Relaxed structures from a DFT study of these cases:
- an N dangling bond (backed by three Ga) with S in place of the N near the interface of SiO2 on the polar faces of Al0.25Ga0.75N
- an N dangling bond (backed by three Ga) near the interface of SiO2 on the polar faces of Al0.25Ga0.75N

They can include metastable forms and reference structures, such as a clean host or a free molecule. Learned potentials proposed many of the starting structures, and made any amorphous part.

A periodic cell (Al20Ga59H5N74O73SSi33, charge +1, net moment 1 μB), relaxed in r2SCAN:
265
Lattice="11.4786 0 0 -0.4415 11.4701 0 0.8757 -0.6175 24.9292" pbc="T T T"
S 4.13 2.7 0.398
N 2.29 8.836 0.422
N 8.524 7.199 0.495
N 4.647 11.014 0.549
N 9.405 4.169 0.686
N 3.323 5.763 0.713
N 0.179 6.43 0.694
N 5.436 7.944 0.663
N 1.842 0.351 0.82
N 7.274 1.908 0.837
N 0.993 3.391 0.841
N 6.311 5.005 0.786
N 7.785 10.332 0.833
N 10.378 1.118 0.918
N 10.729 9.545 0.864
Ga 10.316 7.702 1.248
Ga 4.097 9.282 1.208
Ga 6.791 0.093 1.33
Ga 3.709 0.682 1.286
Ga 8.104 5.457 1.32
Ga 1.924 7.053 1.264
Ga 7.232 8.534 1.316
Al 1.024 10.024 1.292
Al 0.598 1.635 1.441
Ga 9.048 2.391 1.414
Ga 6.041 3.23 1.449
Ga 2.682 4.085 1.426
Ga 11.143 4.704 1.36
Al 5.027 6.223 1.418
Al 9.48 10.85 1.449
N 3.726 0.851 3.234
N 1.983 7.017 3.247
N 10.288 7.717 3.219
N 4.113 9.228 3.208
N 1.107 9.977 3.199
N 6.779 0.099 3.28
N 0.637 1.641 3.303
N 8.988 2.413 3.348
N 2.813 4.009 3.333
N 11.181 4.692 3.293
N 8.058 5.461 3.271
N 5.016 6.236 3.294
N 7.169 8.491 3.256
N 9.449 10.798 3.315
N 5.921 3.224 3.351
Ga 1.95 0.325 3.879
Ga 10.335 1.124 3.938
Ga 4.135 2.656 3.899
Al 6.331 4.989 3.929
Al 3.272 5.762 3.919
Ga 0.176 6.484 3.893
Ga 8.53 7.24 3.92
Al 5.436 8.005 3.885
Al 2.391 8.762 3.89
Ga 10.786 9.502 3.876
Ga 7.665 10.287 3.924
Ga 4.585 11.025 3.911
Ga 7.218 1.88 3.958
Ga 1.034 3.426 3.951
Ga 9.409 4.21 3.952
N 1.949 0.344 5.814
N 4.126 2.653 5.84
N 6.335 4.976 5.814
N 3.242 5.76 5.809
N 5.425 8.036 5.785
N 2.415 8.742 5.808
N 10.785 9.517 5.816
N 10.33 1.118 5.865
N 7.197 1.847 5.887
N 1.007 3.446 5.873
N 9.454 4.219 5.884
N 0.197 6.456 5.855
N 8.534 7.256 5.861
N 7.63 10.318 5.873
N 4.606 11.016 5.869
Al 1.938 6.988 6.432
Al 6.772 0.096 6.486
Ga 3.71 0.85 6.475
Ga 0.627 1.625 6.482
Ga 8.989 2.4 6.466
Ga 5.903 3.19 6.489
Ga 2.796 3.959 6.455
Al 11.198 4.701 6.467
Ga 8.09 5.469 6.53
Ga 5.021 6.253 6.513
Ga 10.317 7.75 6.478
Ga 7.185 8.517 6.514
Al 4.149 9.264 6.46
Ga 1.067 10.036 6.465
Ga 9.441 10.786 6.459
N 11.197 4.672 8.345
N 1.941 6.965 8.325
N 6.77 0.113 8.378
N 3.683 0.894 8.425
N 0.662 1.58 8.418
N 8.986 2.387 8.379
N 5.873 3.231 8.437
N 2.824 3.92 8.385
N 10.291 7.776 8.418
N 4.189 9.24 8.368
N 1.08 10.1 8.424
N 9.45 10.771 8.39
N 8.046 5.449 8.475
N 5.071 6.251 8.499
N 7.145 8.488 8.471
Ga 2.391 8.763 8.929
Ga 10.32 1.106 8.985
Ga 7.217 1.913 9.034
Al 4.127 2.68 8.95
Ga 1.045 3.393 9.047
Ga 9.429 4.168 9.029
Ga 3.283 5.688 9.04
Ga 0.133 6.467 8.958
Ga 7.67 10.29 9.016
Ga 4.571 11.051 9.037
Al 1.971 0.374 9.059
Al 6.33 4.954 9.141
Ga 8.527 7.246 9.119
Ga 10.791 9.544 9.092
Al 5.432 8.014 9.161
N 4.096 2.732 10.782
N 10.311 1.122 10.885
N 9.444 4.105 10.937
N 0.166 6.492 10.879
N 2.371 8.688 10.859
N 7.705 10.295 10.931
N 2.006 0.394 11.005
N 7.263 1.919 10.982
N 1.004 3.31 10.988
N 3.213 5.723 11.022
N 4.543 11.028 11.022
N 6.326 4.933 11.098
N 8.547 7.247 11.056
N 5.353 8.081 11.149
N 10.841 9.583 11.088
Al 1.887 6.956 11.207
Ga 6.804 0.116 11.535
Ga 3.818 1.009 11.531
Ga 11.209 4.673 11.531
Al 0.561 1.539 11.573
Al 9.031 2.371 11.569
Ga 5.828 3.086 11.587
Ga 1.193 10.057 11.596
Ga 9.445 10.835 11.556
Ga 2.759 3.894 11.663
Ga 8.171 5.41 11.67
Ga 7.228 8.543 11.698
Al 3.953 9.339 11.66
Ga 4.986 6.215 11.807
Ga 10.342 7.744 11.758
O 5.062 1.965 13.033
O 2.662 9.76 13.102
O 11.719 0.939 13.185
H 2.809 3.787 13.181
O 6.952 -0.057 13.306
O 9.32 2.125 13.259
O 11.401 5.133 13.271
H 10.548 7.858 13.271
O 8.703 5.253 13.384
O 7.522 8.914 13.468
O 4.997 6.011 13.63
O 9.091 11.029 13.754
Si 10.304 1.073 13.972
Si 7.501 10.408 14.058
Si 10.093 5.228 14.196
Si 5.199 2.265 14.646
O 3.282 7.689 14.576
Si 3.005 9.27 14.666
O 6.383 3.401 14.76
O 4.397 10.037 14.882
Si 4.144 6.353 14.956
O 3.73 2.719 15.148
O 10.153 3.988 15.225
O 10.107 6.54 15.185
O 2.997 5.234 15.257
O 10.636 1.448 15.506
O 5.6 1.011 15.568
O 6.909 10.47 15.578
O 1.154 3.237 15.689
Si 2.687 3.748 15.828
O 1.895 9.523 15.812
Si 5.357 10.908 15.849
O 7.755 5.577 15.893
Si 11.069 2.947 16.018
Si 7.119 4.064 16.058
O 5.043 6.597 16.327
Si 8.948 6.655 16.288
O 8.624 8.251 16.511
O 10.924 9.612 16.63
O 8.126 2.996 16.738
O 5.914 4.273 17.13
Si 0.969 9.359 17.147
Si 9.473 9.372 17.334
O 4.82 10.552 17.328
O 2.97 3.774 17.401
O 10.619 3.058 17.583
O 8.64 10.741 17.608
Si 5.587 5.771 17.652
O 9.464 6.176 17.753
O 1.092 7.905 17.901
Si 9.061 2.957 18.073
O 1.423 10.502 18.226
O 6.915 6.278 18.491
O 4.387 5.644 18.72
Si 3.138 4.609 18.75
O 9.865 8.886 18.838
Si 5.351 -0.465 18.877
Si 8.465 0.028 18.926
O 8.875 1.578 18.874
Si 8.421 5.769 18.924
O 1.835 5.533 19.004
O 6.887 -0.085 19.085
O 4.478 0.89 19.124
O 8.565 4.155 19.066
Si 1.383 7.059 19.277
Si 1.649 -0.374 19.728
O 3.413 3.434 19.822
O 4.428 9.73 19.783
O 2.034 1.192 19.864
Si 3.519 1.842 20.036
O 2.575 7.83 20.054
Si 9.924 9.826 20.167
O 8.622 10.761 20.247
O 11.163 10.854 20.171
O 8.895 6.466 20.308
O 11.565 6.888 20.255
Si 3.243 9.138 20.72
O 2.136 10.32 20.808
Si 10.184 7.123 21.04
O 10.015 8.711 21.318
O 4.153 1.796 21.531
O 5.935 -0.271 21.891
O 3.613 8.742 22.273
Si 5.069 0.929 22.489
O 10.152 6.478 22.571
O 6.157 8.638 23.1
O 1.636 7.178 23.167
O 5.461 4.131 23.254
O 8.881 4.165 23.325
O 11.555 4.202 23.275
O 10.164 1.908 23.405
O 2.835 4.587 23.365
O 7.434 6.24 23.41
Ga 6.03 10.391 23.449
O 4.062 0.123 23.503
O 1.529 0.842 23.485
O 6.196 1.634 23.468
O 4.741 6.558 23.48
Si 2.647 8.345 23.532
O 8.21 -0.554 23.557
O 8.698 8.327 23.566
O 10.335 10.334 23.599
Ga 1.266 5.482 23.676
Si 9.03 6.77 23.69
O 1.743 9.708 23.681
Si 10.254 3.452 23.803
Ga 7.157 4.26 23.776
Si 4.273 5.032 23.838
Si 6.156 7.267 23.826
Ga 11.256 0.581 23.868
Si 2.589 -0.228 23.984
Si 8.864 9.859 23.993
H 8.136 1.266 24.741
H 1.914 2.769 24.745
H 11.563 9.03 24.773

A periodic cell (Al20Ga59H5N74O73SSi33), relaxed in r2SCAN:
265
Lattice="11.4786 0 0 -0.4415 11.4701 0 0.8757 -0.6175 24.9292" pbc="T T T"
N 2.296 8.84 0.445
N 8.505 7.179 0.486
S 4.106 2.715 0.558
N 4.647 11.003 0.579
N 9.394 4.153 0.688
N 6.273 4.913 0.736
N 3.287 5.762 0.738
N 0.158 6.444 0.713
N 5.434 7.913 0.678
N 1.884 0.383 0.833
N 10.748 9.552 0.85
N 7.8 10.314 0.85
N 10.397 1.116 0.931
N 7.269 1.885 0.864
N 0.982 3.408 0.866
Ga 10.29 7.709 1.236
Ga 4.107 9.258 1.213
Ga 6.801 0.069 1.337
Ga 3.734 0.689 1.347
Ga 8.044 5.423 1.251
Ga 1.911 7.058 1.274
Ga 7.226 8.508 1.304
Al 1.041 10.05 1.272
Al 0.616 1.644 1.447
Ga 9.049 2.38 1.407
Ga 11.12 4.709 1.355
Al 5.031 6.166 1.38
Al 9.493 10.847 1.446
Ga 6.034 3.203 1.518
Ga 2.671 4.089 1.482
N 8.041 5.45 3.248
N 10.278 7.72 3.219
N 4.112 9.216 3.225
N 1.105 9.982 3.198
N 6.781 0.083 3.298
N 3.731 0.832 3.296
N 0.64 1.64 3.317
N 11.168 4.692 3.3
N 5.013 6.215 3.286
N 1.972 7.017 3.266
N 7.165 8.481 3.258
N 9.452 10.793 3.318
N 8.986 2.402 3.353
N 5.927 3.205 3.419
N 2.795 4.014 3.393
Ga 1.947 0.32 3.891
Ga 10.337 1.12 3.934
Ga 4.125 2.653 3.917
Ga 9.391 4.209 3.936
Al 6.328 4.982 3.932
Al 3.268 5.763 3.928
Ga 0.166 6.483 3.886
Ga 8.521 7.222 3.901
Al 5.432 7.984 3.872
Al 2.386 8.762 3.888
Ga 10.788 9.498 3.869
Ga 7.668 10.27 3.918
Ga 4.59 11.006 3.929
Ga 7.224 1.861 3.974
Ga 1.019 3.429 3.965
N 1.943 0.339 5.832
N 6.332 4.974 5.825
N 3.24 5.762 5.826
N 5.422 8.027 5.785
N 2.411 8.741 5.817
N 10.784 9.512 5.818
N 10.328 1.112 5.87
N 7.199 1.835 5.909
N 4.12 2.648 5.867
N 0.996 3.442 5.892
N 9.447 4.214 5.882
N 0.192 6.452 5.861
N 8.53 7.246 5.856
N 7.631 10.309 5.878
N 4.608 11.006 5.892
Al 1.932 6.986 6.432
Al 6.774 0.085 6.492
Ga 3.708 0.843 6.478
Ga 0.622 1.62 6.486
Ga 8.989 2.396 6.464
Ga 5.902 3.184 6.487
Ga 2.789 3.957 6.455
Al 11.188 4.698 6.465
Ga 8.086 5.464 6.527
Ga 5.019 6.249 6.514
Ga 10.31 7.744 6.469
Ga 7.183 8.507 6.504
Al 4.148 9.254 6.46
Ga 1.063 10.031 6.467
Ga 9.439 10.78 6.454
N 11.191 4.669 8.348
N 1.936 6.962 8.332
N 6.77 0.106 8.388
N 3.681 0.887 8.435
N 0.658 1.576 8.427
N 8.986 2.384 8.383
N 5.872 3.226 8.444
N 2.819 3.918 8.392
N 10.286 7.772 8.417
N 4.186 9.231 8.374
N 1.076 10.095 8.432
N 9.448 10.767 8.392
N 8.044 5.444 8.479
N 5.069 6.247 8.507
N 7.142 8.481 8.47
Al 4.125 2.675 8.947
Ga 2.388 8.759 8.929
Ga 10.317 1.101 8.984
Ga 7.215 1.909 9.03
Ga 1.041 3.391 9.043
Ga 9.425 4.165 9.028
Ga 3.281 5.684 9.038
Ga 0.126 6.465 8.954
Ga 7.668 10.282 9.011
Ga 4.569 11.044 9.034
Al 1.968 0.369 9.059
Al 6.328 4.949 9.139
Ga 8.524 7.241 9.114
Ga 10.788 9.538 9.087
Al 5.431 8.008 9.16
N 4.094 2.728 10.783
N 10.309 1.118 10.888
N 9.441 4.101 10.938
N 0.162 6.489 10.878
N 2.37 8.685 10.864
N 7.703 10.289 10.929
N 2.002 0.39 11.008
N 7.262 1.915 10.982
N 1.001 3.308 10.989
N 3.21 5.72 11.024
N 4.541 11.024 11.024
N 6.324 4.93 11.1
N 8.545 7.243 11.055
N 10.838 9.579 11.088
Al 1.884 6.952 11.199
N 5.351 8.078 11.153
Ga 6.803 0.112 11.53
Ga 3.814 1.004 11.523
Ga 11.207 4.671 11.528
Ga 9.443 10.83 11.549
Al 0.559 1.538 11.571
Al 9.028 2.367 11.567
Ga 5.826 3.081 11.584
Ga 1.189 10.053 11.594
Ga 2.756 3.89 11.661
Ga 8.169 5.406 11.667
Ga 7.226 8.539 11.696
Al 3.951 9.336 11.663
Ga 4.982 6.212 11.804
Ga 10.339 7.74 11.754
O 5.067 1.964 13.034
O 2.66 9.764 13.108
O 11.721 0.95 13.188
H 2.806 3.779 13.178
O 6.957 -0.061 13.301
O 9.315 2.125 13.259
O 11.399 5.132 13.269
H 10.544 7.855 13.268
O 8.701 5.254 13.382
O 7.53 8.911 13.465
O 4.994 6.021 13.629
O 9.097 11.03 13.751
Si 10.303 1.076 13.97
Si 7.509 10.406 14.051
Si 10.091 5.231 14.193
Si 5.203 2.266 14.645
O 3.272 7.693 14.58
Si 3.006 9.277 14.672
O 6.385 3.404 14.76
O 4.405 10.035 14.88
Si 4.136 6.357 14.952
O 3.732 2.719 15.145
O 10.152 3.993 15.224
O 2.99 5.234 15.239
O 10.105 6.544 15.178
O 10.63 1.451 15.505
O 5.604 1.008 15.566
O 6.92 10.47 15.57
O 1.152 3.235 15.681
Si 2.686 3.75 15.819
O 1.905 9.537 15.826
Si 5.369 10.905 15.847
O 7.752 5.589 15.883
Si 11.067 2.95 16.017
Si 7.118 4.074 16.055
O 5.034 6.6 16.323
Si 8.949 6.665 16.284
O 8.64 8.264 16.511
O 10.933 9.638 16.634
O 8.127 3.009 16.737
O 5.91 4.28 17.123
Si 0.977 9.381 17.165
Si 9.483 9.387 17.34
O 4.852 10.537 17.326
O 2.968 3.787 17.387
O 10.617 3.063 17.581
O 8.637 10.749 17.611
Si 5.579 5.776 17.65
O 9.462 6.176 17.742
O 1.086 7.923 17.912
Si 9.059 2.966 18.076
O 1.435 10.526 18.238
O 6.911 6.286 18.477
Si 3.128 4.611 18.746
O 4.378 5.648 18.714
O 9.882 8.905 18.84
Si 8.469 0.032 18.938
O 8.871 1.586 18.87
Si 8.418 5.781 18.92
Si 4.917 11.001 18.876
O 1.823 5.535 18.985
O 6.892 -0.085 19.104
O 4.476 0.884 19.072
O 8.563 4.167 19.063
Si 1.379 7.061 19.282
Si 1.677 -0.37 19.758
O 3.402 3.431 19.802
O 4.433 9.723 19.771
O 2.092 1.181 19.942
Si 3.583 1.846 20.049
O 2.592 7.812 20.04
Si 9.946 9.838 20.177
O 11.18 10.873 20.176
O 8.89 6.499 20.284
O 11.563 6.884 20.261
O 8.642 10.772 20.251
Si 3.262 9.116 20.721
O 2.139 10.277 20.816
Si 10.178 7.122 21.051
O 10.038 8.717 21.318
O 4.349 1.859 21.464
O 5.915 -0.285 21.965
O 3.646 8.694 22.252
Si 5.308 1.101 22.496
O 10.107 6.452 22.557
O 6.167 8.613 23.134
O 6.542 1.919 23.163
O 5.383 4.217 23.229
O 1.587 7.264 23.217
O 11.487 4.264 23.285
O 10.22 1.9 23.395
O 8.789 4.086 23.373
O 2.768 4.657 23.377
O 7.414 6.25 23.387
O 1.585 0.874 23.5
O 4.672 6.611 23.54
Si 2.694 8.362 23.544
Ga 6.027 10.353 23.467
O 8.207 -0.57 23.596
O 4.178 0.414 23.554
O 8.749 8.328 23.57
O 10.349 10.347 23.611
Ga 7.028 3.659 23.683
Ga 1.207 5.543 23.688
Si 8.965 6.742 23.672
O 1.922 9.806 23.676
Si 10.214 3.449 23.795
Si 6.157 7.218 23.825
Ga 11.316 0.582 23.877
Si 4.218 5.068 23.857
Si 2.735 -0.116 23.984
Si 8.881 9.853 24.005
H 8.104 1.247 24.766
H 1.928 2.792 24.772
H 11.569 9.035 24.758

A periodic cell (Al20Ga59H5N74O73SSi33, charge +2), relaxed in HSE06:
265
Lattice="11.4786 0 0 -0.4415 11.4701 0 0.8757 -0.6175 24.9292" pbc="T T T"
S 4.192 2.609 0.361
N 2.286 8.835 0.415
N 8.526 7.207 0.488
N 4.647 11.002 0.542
N 5.443 7.95 0.637
N 9.402 4.17 0.684
N 3.341 5.777 0.682
N 0.187 6.417 0.681
N 1.804 0.313 0.83
N 7.278 1.907 0.828
N 0.988 3.37 0.808
N 6.319 5.015 0.776
N 7.78 10.332 0.846
N 10.363 1.117 0.918
N 10.713 9.53 0.876
Ga 4.098 9.262 1.206
Ga 6.791 0.09 1.34
Ga 3.67 0.581 1.297
Ga 8.118 5.472 1.322
Ga 1.92 7.061 1.255
Ga 10.319 7.689 1.253
Ga 7.237 8.533 1.318
Al 1.003 9.988 1.313
Al 0.582 1.62 1.444
Ga 9.054 2.393 1.427
Ga 2.629 4.145 1.351
Ga 11.138 4.699 1.355
Al 5.037 6.236 1.41
Ga 6.111 3.257 1.467
Al 9.476 10.846 1.46
N 3.721 0.845 3.209
N 2.835 3.986 3.242
N 1.987 7.003 3.227
N 10.29 7.703 3.215
N 4.114 9.222 3.194
N 1.108 9.961 3.205
N 6.775 0.098 3.277
N 0.637 1.631 3.296
N 8.987 2.411 3.349
N 5.923 3.222 3.339
N 11.189 4.682 3.278
N 8.063 5.457 3.263
N 5.023 6.234 3.277
N 7.169 8.485 3.25
N 9.449 10.792 3.318
Ga 1.942 0.312 3.881
Ga 10.333 1.117 3.943
Ga 4.139 2.647 3.89
Ga 1.043 3.416 3.931
Al 6.336 4.992 3.931
Al 3.28 5.75 3.895
Ga 0.18 6.475 3.892
Ga 8.53 7.236 3.925
Al 5.438 8.001 3.886
Al 2.396 8.747 3.891
Ga 10.782 9.49 3.882
Ga 7.663 10.281 3.927
Ga 4.586 11.016 3.912
Ga 7.223 1.871 3.967
Ga 9.415 4.206 3.955
N 1.951 0.336 5.804
N 4.126 2.646 5.817
N 1.017 3.44 5.846
N 6.337 4.97 5.804
N 3.243 5.742 5.779
N 0.2 6.448 5.843
N 5.426 8.029 5.776
N 2.418 8.732 5.798
N 10.784 9.509 5.811
N 10.331 1.113 5.86
N 7.197 1.843 5.883
N 9.457 4.214 5.876
N 8.534 7.25 5.855
N 7.629 10.312 5.866
N 4.604 11.01 5.857
Al 1.943 6.975 6.423
Al 6.772 0.089 6.486
Ga 3.708 0.844 6.473
Ga 0.63 1.619 6.476
Ga 8.992 2.395 6.467
Ga 5.902 3.186 6.487
Ga 2.798 3.95 6.451
Al 11.204 4.692 6.459
Ga 8.092 5.464 6.53
Ga 5.021 6.246 6.505
Ga 10.318 7.742 6.478
Ga 7.184 8.511 6.515
Al 4.151 9.254 6.457
Ga 1.068 10.026 6.462
Ga 9.441 10.779 6.459
N 11.201 4.661 8.331
N 1.946 6.956 8.311
N 6.769 0.108 8.37
N 3.685 0.888 8.413
N 0.663 1.575 8.405
N 8.986 2.381 8.372
N 5.872 3.225 8.427
N 2.826 3.913 8.373
N 10.292 7.768 8.409
N 4.19 9.234 8.357
N 1.08 10.092 8.412
N 9.449 10.764 8.382
N 8.047 5.442 8.466
N 5.071 6.244 8.482
N 7.146 8.482 8.462
Al 4.128 2.674 8.947
Ga 0.135 6.458 8.945
Ga 2.393 8.755 8.919
Al 1.97 0.368 9.05
Ga 10.32 1.098 8.978
Ga 7.217 1.907 9.029
Ga 1.047 3.385 9.042
Ga 9.43 4.162 9.023
Ga 3.288 5.681 9.034
Ga 7.669 10.284 9.013
Ga 4.572 11.043 9.03
Al 6.33 4.95 9.14
Ga 8.526 7.239 9.116
Ga 10.79 9.537 9.089
Al 5.433 8.008 9.155
N 4.097 2.724 10.775
N 2.369 8.683 10.845
N 10.31 1.114 10.871
N 9.445 4.104 10.925
N 0.169 6.484 10.86
N 7.706 10.293 10.923
N 2.007 0.386 10.993
N 7.263 1.914 10.97
N 1.003 3.304 10.978
N 3.214 5.72 11.007
N 8.545 7.243 11.047
N 4.541 11.023 11.008
N 6.325 4.93 11.092
N 5.353 8.076 11.136
N 10.84 9.581 11.077
Al 1.887 6.95 11.189
Ga 6.804 0.112 11.526
Ga 3.816 1.001 11.509
Ga 11.208 4.669 11.526
Al 0.558 1.531 11.557
Al 9.034 2.367 11.552
Ga 5.83 3.081 11.584
Ga 1.191 10.049 11.575
Ga 9.444 10.832 11.56
Ga 2.758 3.89 11.652
Ga 8.172 5.405 11.668
Ga 10.344 7.736 11.742
Ga 7.228 8.542 11.69
Al 3.953 9.331 11.651
Ga 4.984 6.214 11.803
O 5.074 1.994 13.034
O 2.699 9.721 13.098
O 11.714 0.915 13.16
O 9.332 2.129 13.237
H 2.812 3.789 13.175
O 6.93 -0.07 13.294
O 11.394 5.15 13.256
H 10.557 7.851 13.26
O 8.708 5.253 13.378
O 7.517 8.921 13.456
O 4.981 6.042 13.626
O 9.075 11.039 13.727
Si 10.306 1.073 13.952
Si 7.487 10.41 14.047
Si 10.095 5.235 14.191
Si 5.21 2.279 14.648
O 3.295 7.696 14.649
Si 3.006 9.271 14.681
O 6.389 3.413 14.783
O 4.368 10.064 14.945
Si 4.157 6.355 14.975
O 3.741 2.72 15.156
O 10.177 3.994 15.216
O 10.1 6.543 15.181
O 3.017 5.229 15.269
O 10.652 1.454 15.479
O 5.617 1.026 15.566
O 6.903 10.475 15.568
O 1.173 3.235 15.694
Si 2.702 3.748 15.838
O 1.855 9.535 15.786
O 7.766 5.568 15.911
Si 5.363 10.931 15.87
Si 11.087 2.946 16.004
Si 7.135 4.056 16.079
O 5.071 6.57 16.339
Si 8.953 6.651 16.294
O 8.62 8.243 16.524
O 10.899 9.627 16.65
O 8.151 2.992 16.747
Si 0.953 9.377 17.131
O 5.946 4.257 17.166
Si 9.451 9.369 17.348
O 2.98 3.777 17.415
O 4.863 10.617 17.375
O 10.643 3.049 17.57
O 8.604 10.726 17.637
Si 5.616 5.758 17.667
O 9.479 6.178 17.755
O 1.096 7.933 17.901
Si 9.093 2.955 18.073
O 1.419 10.523 18.204
O 6.938 6.265 18.515
O 4.412 5.637 18.735
Si 3.151 4.624 18.751
Si 5.376 -0.412 18.921
O 8.918 1.579 18.882
Si 8.448 5.76 18.928
O 9.848 8.884 18.851
Si 8.476 0.043 18.953
O 1.859 5.563 18.999
O 8.605 4.15 19.071
O 6.901 -0.026 19.165
O 4.495 0.931 19.205
Si 1.404 7.085 19.264
Si 1.639 -0.361 19.7
O 2.014 1.207 19.844
O 3.4 3.458 19.847
O 4.462 9.796 19.854
O 2.604 7.86 20.032
Si 3.481 1.87 20.052
Si 9.924 9.83 20.167
O 11.164 10.854 20.158
O 8.932 6.452 20.314
O 11.6 6.917 20.262
O 8.633 10.772 20.272
Si 3.241 9.167 20.714
O 2.129 10.341 20.786
Si 10.21 7.137 21.029
O 10.023 8.718 21.321
O 4.024 1.82 21.605
O 6.013 -0.024 22.048
O 3.588 8.782 22.281
Si 4.885 0.935 22.568
O 10.182 6.51 22.578
O 1.684 7.13 23.149
O 6.145 8.662 23.062
O 5.509 4.149 23.265
O 8.908 4.206 23.321
O 11.58 4.168 23.282
O 10.123 1.919 23.414
O 2.872 4.561 23.368
O 7.453 6.281 23.385
O 4.765 6.57 23.446
O 3.971 0.005 23.513
O 1.492 0.819 23.509
Si 2.633 8.333 23.524
Ga 6.04 10.395 23.46
O 8.208 -0.533 23.605
O 8.68 8.345 23.573
O 10.324 10.338 23.62
Ga 1.29 5.451 23.661
Si 9.057 6.799 23.683
O 1.66 9.648 23.69
O 5.697 1.755 23.843
Si 10.257 3.461 23.803
Ga 7.2 4.382 23.772
Si 4.301 5.052 23.81
Si 6.167 7.299 23.801
Ga 11.211 0.591 23.867
Si 2.492 -0.298 24.007
Si 8.86 9.868 24.016
H 8.196 1.255 24.736
H 1.868 2.731 24.714
H 11.558 9.023 24.788
